First-principles data

| compound | case | method | remark | result |
|---|---|---|---|---|
| bixbyite In₂O₃ | point defect Ca(In), on In bonded to 6 O at 2.18 Å on average, magnetization 1 μB per cell at charge 0 and 0 μB per cell at charge -1 | DFT-HSE06 | the same atoms are lower as another defect | mass-weighted displacement ΔQ between the charge states (0/-1) 3.14 amu^½ Å; largest displacement of an atom between the charge states (0/-1) 0.23 Å |
| polar orthorhombic (Pca21) Hf0.5Zr0.5O2 | (011) film at 0% biaxial strain, one quasi-random Hf16Zr16O64 cell, lowest unconstrained path found for polarization reversal in 32 formula units | r²SCAN+rVV10 | not checked against measurements | switching barrier 56.4 meV per formula unit |